When one H2 molecule in SiOCN (amorphous, 11 at% H, model formula Si₄₀O₄₀N₁₈C₁₀H₁₄) (one simulation cell's bottleneck, Si9N6O3 ring, centered 1.67 Å from the closest atom of the pristine glass, closest contact H···H = 1.83 Å) is calculated with r2SCAN+rVV10 (remark: the glass is a bond-switching model), the hopping distance for the barrier crossing is 4.8 Å, the greatest start-to-end displacement of an atom of the glass matrix in the activated hop is 0.0 Å, the single-hop migration barrier from the shallower site (coarser settings) is 0.34 eV and the Em of that single hop from its lower-energy site (coarser settings) is 0.38 eV.
When Si:B (Fd-3m, [B] = 3.9×10²⁰ cm⁻³, 0.781% of Si sites) (periodically repeated neutral dopants, lattice constants fixed at the undoped r2SCAN values, no SOC) is calculated with HSE06 on r2SCAN geometries (remark: this method missed its lab check), the calculated change in the gap between the host-like VBM and CBM on doping is -0.026 eV.
We ran ωB97X-D3(BJ) on gaseous GaH3(NHMe2)⁺ (doublet, in loosely held pieces, cation of: (dimethylamine)trihydridogallium) and found that its zero-point energy EZP is 3.265 eV.
When a Si atom (bonded to 1 H at 1.52 Å, 1 O at 1.72 Å and 3 Si at 2.36 to 2.43 Å; bonded to the added H; 0.5 Å into the Si from the interface) at interstitial H (charge -1; 0.1 Å into the Si from the interface) in a stack of SiO₂/Si(110) is calculated with PBEsol ΔSCF on HSE06 geometries (remark: atoms' shifts narrowly missed their lab check; one small model of the interface; the frozen core made Si's shifts 12% too large in test molecules), the Si 2p core-level shift (CLS) referenced to the same atom in the defect-free cell is -0.84 eV, the Si 2p binding-energy shift excluding final-state screening, vs. the same atom with no defect is -0.86 eV and the Si 2p chemical shift due to final-state effects, relative to the same atom in the defect-free system is 0.02 eV.
We ran rev-vdW-DF2 on Ag filling a single Rh vacancy 0.8 Å beneath the MnP-type RhSi(011) surface with Si termination (shortest axis b, longest axis c) (remark: this method missed its lab check on pure metals) and found that its substitution energy E_sub (Ag on the Rh site, elemental solid reference states) is 1.50 eV and its segregation energy relative to the equivalent site 3.3 Å below the surface (negative if this site is favored) is -0.52 eV.
When AlN in the NaCl (B1) structure containing 50% scandium on the metal sites (fully relaxed Al₂₄Sc₂₄N₄₈ supercell, one special quasi-random structure) is calculated with r2SCAN meta-GGA (remark: the same calculation in r2SCAN+rVV10 missed its lab check), the energy difference from the wurtzite phase, E − E_wurtzite is -78.2 meV per formula unit.
When In-Ga-O in the amorphous phase (In:Ga at. ratio 1:5) (no defects, quench #2) is calculated with HSE06 ΔSCF on r2SCAN geometries (remark: such values missed their lab check; a learned potential made the glass), the change in the average core-level separation Eb(O 1s) − Eb(In 3d) compared with the In₂O₃ crystal is 0.26 eV and the Δ(ΔBE) vs. crystalline β-Ga₂O₃ (mean O 1s BE minus mean Ga 2p BE) is -0.15 eV.
When antipolar HfO₂ (orthorhombic, Pbca, No. 61) with cation-site occupancies of 3.12% Al and 3.12% Gd and a compensating O-site vacancy fraction of 1.56% (fully relaxed Hf₃₀AlGdO₆₃ supercell, one special quasi-random structure) is calculated with DFT-LDA (remark: not checked against measurements), the energy referenced to the polar Pca21 structure is -20.6 meV per formula unit.
When low-density a-InGaZnO₄ (5.24 g/cm³) with interstitial O (site with a peroxide configuration at q = 0, O–Zn = 2.11 Å and O–In = 2.21 Å on one O, O–Ga = 1.90 Å and O–In = 2.25 Å on the other) is calculated with r2SCAN meta-GGA (remark: a learned potential made the glass; not checked against measurements, and a related check on crystals missed; one site in one model), the (0/-2) charge transition level above the VBM is 0.40 eV.
When a Mo atom (in C5MoO5; bonded to 5 C, and to 4 W of the surface) of reacted Mo(CO)6 (split into C5MoO5 (on W) and CO (on W)) on bare W(110) (coverage 0.88 per nm²) is calculated with r2SCAN on r2SCAN+rVV10 geometries (remark: other products may be lower), the Bader effective charge of molybdenum in the ground state is 1.10 e, the QTAIM charge of Mo in the presence of the core hole, including the hole's charge is 0.69 e and the increase in the adsorbate's Bader electron population with the core hole (an overestimate of the charge transfer) is 1.07.
We ran RPBE//rev-vdW-DF2 on the reaction Zn(C2H5)(acac)* → Zn(acac)* + C2H5* on Mo(110) (acac: acetylacetonate) (remark: a reactant or product has no intact minimum) and found that its Ea from the adsorbed reactant is 0.84 eV and its transition-state energy relative to the gas-phase reactant is -0.33 eV.
When zincblende GaSb (space group F-43m, cubic) is calculated with DFT (PBEsol) (remark: the host's gap nearly or wholly closes in this functional), the force constant k of the Sb–Ga stretch (4 nearest Ga atoms) is 5.1 eV/Å².